Calculated properties

calcium-doped ZrO2, antipolar orthorhombic phase (Pbca), 6.25% of cation sites doped, 3.12% of oxygen sites vacant as compensation, epitaxial constraint: polar phase (111), biaxial strain +2%, orientation of lowest energy for this phase, 1 SQS, Zr30Ca2O62 | HSE06 on r2SCAN+rVV10 geometries (remark: not checked against measurements) | ΔE relative to the m-phase film -19.0 meV per formula unit